First-principles data

r²SCAN+rVV10 run on PbU₂Se₅ [P2₁/c] finished: max. atomic-sphere spin moment m_s = 2.06 μB, energy by which the best altermagnetic configuration is favored over the best non-altermagnetic one = -10 meV per magnetic atom
r²SCAN+U+rVV10 run on RbMnInI₄ [P2₁/m] finished: max. atomic-sphere spin moment m_s = 4.48 μB
r²SCAN run on CsCrP₂S₇ [C2] finished: max. atomic-sphere spin moment m_s = 2.73 μB
r²SCAN run on MnRu₅ [P6̄2m] finished: max. atomic-sphere spin moment m_s = 3.09 μB